{"compound": "LiMnO2", "space_group": "P21/c", "method": "r2SCAN+U+rVV10", "crystallographic density Dx [g/cm³]": 4.41, "E_compound − E_competing phases [meV/atom]": -36, "expt.": "LiMnO2 (orthorhombic, Pmmn): density = 4.2 g/cm³"}